DFT results

With r²SCAN+rVV10, we obtain for a TiO2/SnO2 superlattice (rutile phase, (001) stacking) (1/1 cation-layer stacking, stress-free) (remark: not checked against measurements) a formation energy from 0.5 rutile TiO2 and 0.5 rutile SnO2 of 53.4 meV per formula unit.